Computed values

Al1 As5 Ga4 (space group I-4, tetragonal) / PET-MAD-S 1.6 (machine-learned potential) / energy of formation: -0.48 eV/atom
TiV2NbSi4 (space group Pmm2) / PET-MAD-S 1.6 (machine-learned potential) / energy of formation: -0.34 eV/atom
Ca1 H1 Mg1 N1 (space group I-4m2, tetragonal) / DFT (r2SCAN) / energy of formation: -0.74 eV/atom
Al1 As1 In1 Sb1 (space group P-4m2, tetragonal) / PBEsol+D3 (remark: doubtful: it includes the strain energy of another functional's geometry) / energy of formation: -0.16 eV/atom